Computed values

Task: estimate the r2SCAN result for Y2SiTe [R-3m, no. 166] (remark: without scattering by electrons; metallic, and in good metals electrons carry most of the heat; the lattice part leaves out scattering by electrons, so may be too high).
Answer: lattice thermal conductivity along a at 300 K by the Boltzmann equation in r2SCAN 12.70 W/(m K), lattice thermal conductivity along b at 300 K by the Boltzmann equation in r2SCAN 12.70 W/(m K), lattice thermal conductivity along c at 300 K by the Boltzmann equation in r2SCAN 13.55 W/(m K), mean lattice thermal conductivity with one isotope of each element at 300 K by the Boltzmann equation in r2SCAN 13.74 W/(m K) and lattice thermal conductivity in its best direction at 300 K by the Boltzmann equation in r2SCAN 13.55 W/(m K)

Task: estimate the r2SCAN result for a Co3MnGe2(2 1 1) slab [Pmma, no. 51].
Answer: surface energy 1.30 J/m²

Q: What does r2SCAN give for CoHoGe [Pnma, no. 62] (remark: 4f levels left out)?
A: The computed band gap is 0.00 eV.

Q: What does HSE06 give for Sn2Ge2O7 [P-1]?
A: The computed least direct gap is 3.15 eV and the computed band gap with spin-orbit coupling is 3.14 eV.